Calculated properties

Q: What does DFT-PBEsol give for Ru₃PuB₂ in P6/mmm, no. 191?
A: The lattice parameter a is 5.488 angstrom, the c-axis lattice parameter is 2.924 angstrom, the crystal density is 12.39 g/cm3 and the average nearest-neighbor distance is 2.284 angstrom.

Q: What does PET-OMat-S (machine-learned potential) give for In5HfN6 in C2/m?
A: The frequency of the lowest Γ-point optical mode (negative values denote imaginary frequencies) is 69.28 cm-1.

Q: What does DFT-HSE06 give for ordered LiIn₀.₅Ga₀.₅S₂ in I4̄2m, no. 121?
A: The calculated lowest direct band-gap energy E_dir is 3.186 eV and the 50th-percentile optical transition energy is 7.661 eV.

Q: What does WC give for CoRh in C2/m, no. 12 (remark: doubtful: it includes the strain energy of another functional's geometry)?
A: The ΔE_f is 0.08 eV per atom.

Q: What does DFT-PBEsol give for BeCd5S4Te2 in P3m1?
A: The bulk modulus K is 56 GPa.

Q: What does DFT-PBEsol give for Ga₆InP₄Sb₃ in Cm, no. 8 (+1.5% uniaxial strain along [010])?
A: The volume is 24.2 Å3/atom.

Q: What does DFT-HSE06 give for Be₃Hg₂Se₃Te₂ in Cm, no. 8 (+2% uniaxial strain along [010])?
A: The lattice parameter a is 13.36 angstrom, the lattice constant b is 4.076 angstrom, the c-axis lattice parameter is 9.940 angstrom, the crystal density is 6.445 g/cm3, the average nearest-neighbor distance is 2.372 angstrom and the shortest Be nearest-neighbour distance is 2.204 angstrom.

Task: estimate the r2SCAN+D3(BJ) result for C₄H₆As₁₀ in P2₁/c, no. 14 (at 1 GPa).
Answer: volume 16.1 Å3/atom

Task: estimate the DFT-HSE06 result for Pd₄Pt₃Co in C2/m, no. 12 (on the lattice of CoPt3Ni4).
Answer: N(E) within ~0.2 eV of E_F 0.498 states/eV per atom, DOS spin polarization near E_F -26.51 % and largest local magnetic moment (spin contribution) 2.377 Bohr magnetons

Task: estimate the WC result for AgPdSc₂ in Fm3̄m, no. 225.
Answer: bulk modulus K 113 GPa

Task: estimate the r2SCAN0 result for CuAu-ordered copper indium sulfide (+1% uniaxial strain along [110]).
Answer: calculated energy band gap 2.09 eV
In the lab, unstrained CuInS2 (phase not stated) shows a band gap of 1.45 eV (photocathode material).

Task: estimate the HSE06+D3 result for C6H14N4O4S2 in P-1 (at 2 GPa).
Answer: d_max from O to its first coordination shell 1.436 angstrom and relative volume variation -12.17 %

Task: estimate the DFT-r2SCAN result for GaAl3B2N6 in P3m1 (at 5 GPa).
Answer: reciprocal of the direction-averaged inverse hole effective mass 0.821 mₑ

Task: estimate the r2SCAN+SOC result for ordered Ta₀.₅Nb₀.₅W₀.₅Mo₀.₅ in F4̄3m, no. 216.
Answer: volume 16.7 Å3/atom

Task: estimate the r2SCAN+rVV10 result for Li₂Pb₂STeF₂ in P4mm, no. 99 (on the lattice of Ba2Li2STeF2).
Answer: onset energy of strong light absorption (abs. coeff. 10/μm) 2.726 eV, R(589 nm) 24.95 %, refractive index n (λ = 589 nm) 2.994, imaginary part of the refractive index at 589 nm 0.075, refractive index n (λ = 193 nm) 1.670 and imaginary part of the refractive index at 193 nm 1.548

Task: estimate the DFT-HSE06 result for PtNiZr₂ in Pmc2₁, no. 26.
Answer: calculated energy band gap 0.00 eV

Task: estimate the SevenNet-0 (machine-learned potential) result for SnZrSr₂O₆ in C2/m, no. 12.
Answer: frequency of the lowest Γ-point optical mode (negative values denote imaginary frequencies) 74.82 cm-1

Task: estimate the DFT-HSE06 result for Pd₃Co in Cmmm, no. 65.
Answer: volume 14.6 Å3/atom

Q: What does TASK give for C₂H₃HgClN in P2₁/m, no. 11?
A: The R(589 nm) is 3.635 %, the refractive index n (λ = 589 nm) is 1.464, the imaginary part of the refractive index at 589 nm is 0.073, the refractive index n (λ = 193 nm) is 1.664 and the imaginary part of the refractive index at 193 nm is 0.633.

Task: estimate the LDA+U result for CoCaS₂O₈ in C2/m, no. 12 (spins parallel).
Answer: largest local magnetic moment (spin contribution) 2.529 Bohr magnetons

Task: estimate the r2SCAN-L result for Co₃MoSi₂ in P4/mmm, no. 123 (on the lattice of MoRu3Si2).
Answer: N(E) within ~0.2 eV of E_F 0.539 states/eV per atom, DOS spin polarization near E_F 31.49 % and largest local magnetic moment (spin contribution) 0.886 Bohr magnetons

Q: What does r2SCAN+D3(BJ) give for Xe in P63/mmc?
A: The volume is 61.2 Å3/atom.

Task: estimate the DFT-PBEsol result for Li9Zn2 in C2/m.
Answer: ΔE_f -0.05 eV per atom

Q: What does MACE-MPA-0 (machine-learned potential) give for SnIn₃ in P6₃/mmc, no. 194?
A: The elastic tensor component C44 is 0.48 GPa and the Poisson's ratio (Hill) is 0.475.